Crystal  Symmetry  Method  avg. NN distance (C) [Å]
GeCAs2O  Cc, No. 9  DFT (PBEsol)  1.363